We ran r2SCAN meta-GGA on Ni<sub>3</sub>Sn in Pmmn and found that its a is 4.229 Å, its lattice constant b is 5.287 Å, its length of lattice vector c is 4.496 Å, its density is 9.739 g/cm³ and its mean distance to the closest neighbouring atom is 2.533 Å.